According to r²SCAN, argyrodite-type Ag₈S₆Si (space group Pna2₁) has a ρ of 6.05 g cm⁻³, an E_hull (compound itself excluded from the hull) of -24 meV atom⁻¹ and an atomisation energy per atom of 3.32 eV atom⁻¹. Experiment gives it a density of 5.99 g/cm³ (298 K, directly measured, below X-ray density).

According to r²SCAN, the (10-11) surface of SrAgGe (space group P-6m2) has a γ_surf of 0.5 J/m2.

According to r²SCAN, KNb₂O₆Sr (space group P4/mmm) has a Fermi velocity (RMS average) of 6.25 10⁵ m/s, a plasma frequency for light polarized along a of 3.79 eV, an ω_p (E ∥ b) of 3.79 eV and an ω_p,c of 3.89 eV.

At the r²SCAN level, Mg₂O₄Pt (space group Imma) shows a computed energy gap of 1.5 eV.